{"compound": "AlGaTeSSe", "space_group": "Cc", "system": "1 + 1 superlattice", "method": "HSE06", "mean distance from Al to its 4 nearest neighbours [Å]": 2.397, "mean distance from Ga to its 4 nearest neighbours [Å]": 2.510}